Calculated properties

Calculations on a substitutional lead impurity at the indium site (Pb_{In}) (site 2 of 3) in AlInPAs (Pm) (1 of 6 replaced) with PBEsol yield a ΔE_sub of 1.45 eV.
Calculations on Zn substituting for Ag (site 2 of 3) in Ag5In3 (P-3m1) (1 in 20) with PET-OMat-S (machine-learned potential) yield a ΔE_sub of -0.13 eV.
With r²SCAN+D3(BJ), we obtain for a substitutional phosphorus impurity at the oxygen site (P_{O}) (site 7 of 8) in ordered Sn0.5Si0.5O2 (P2_1) (1 of 16 replaced) (remark: doubtful: it includes the strain energy of another functional's geometry) a ΔE_sub of 4.69 eV.
Calculations on a substitutional chlorine impurity at the tellurium site (Cl_{Te}) (site 3 of 4) in orthorhombic tungsten ditelluride (1 of 16 replaced) with r²SCAN+rVV10 (remark: doubtful: it includes the strain energy of another functional's geometry) yield a ΔE_sub of -0.46 eV.
Calculations on a substitutional sulfur impurity at the nitrogen site (S_{N}) (next to 3 In and 3 Sc) in GaIn2Sc2N5 (R3m) (1 of 20 replaced) with PBE (remark: doubtful: it includes the strain energy of another functional's geometry) yield a ΔE_sub of 1.44 eV.
With MACE-MPA-0 (machine-learned potential), we obtain for a substitutional oxygen impurity at the nitrogen site (O_{N}) (next to 3 Al and 3 Y) in AlScY2N4 (R-3m) (1 of 16 replaced) a ΔE_sub of -3.20 eV.
With PBEsol, we obtain for a substitutional tin impurity at the germanium site (Sn_{Ge}) in GST124 (R-3m) (1 of 4 replaced) a ΔE_sub of -0.40 eV.
Calculations on a substitutional rubidium impurity at the barium site (Rb_{Ba}) in SrBa2Si6 (P-1) (1 of 8 replaced) with PBE (remark: doubtful: it includes the strain energy of another functional's geometry) yield a ΔE_sub of 1.56 eV.
With PBEsol, we obtain for Ta substituting for Hf (site 1 of 2) in Hf3C2N (C2/m) (1 in 15) a ΔE_sub of 0.98 eV.
Calculations on a substitutional silver impurity at the zinc site (Ag_{Zn}) in ZnMgSi2O6 (R3) (1 of 4 replaced) with SevenNet-0+D3(BJ) (machine-learned potential) yield a ΔE_sub of 3.52 eV.
With BLYP, we obtain for a substitutional boron impurity at the carbon site (B_{C}) in Si5C (I-4m2) (1 of 5 replaced) (remark: doubtful: it includes the strain energy of another functional's geometry) a ΔE_sub of -0.61 eV.
With PBE, we obtain for a substitutional titanium impurity at the indium site (Ti_{In}) in Ga2InN3 (P6_3mc) (1 of 6 replaced) (remark: doubtful: it includes the strain energy of another functional's geometry) a ΔE_sub of -2.99 eV.